First-principles data

| compound | space group | functional | remark | result |
|---|---|---|---|---|
| BaCo2N2 | I4/mcm | r2SCAN meta-GGA | the magnetic order is undecided | highest magnetic moment on any atom 0.53 μB; μ_0M_s 0.00 T; modulus of the electron spin polarization P(EF) 0.00 %; E(lowest non-FM order) − E(FM) -1 meV per magnetic atom |
| Li2SrCr2Se5 | P-1 | r2SCAN meta-GGA | the magnetic order is undecided | highest magnetic moment on any atom 2.95 μB; μ_0M_s 0.32 T; E(lowest non-FM order) − E(FM) 0.0 meV per magnetic atom |
| tetragonal Co2Mo2Zr3Si2 | P4/nmm | r2SCAN meta-GGA | - | highest magnetic moment on any atom 1.11 μB; μ_0M_s 0.00 T; modulus of the electron spin polarization P(EF) 0.00 %; E(lowest non-FM order) − E(FM) -18 meV per magnetic atom |
| triclinic Ti3SrO4 | P-1 | r2SCAN+U | - | highest magnetic moment on any atom 0.74 μB; μ_0M_s 0.00 T |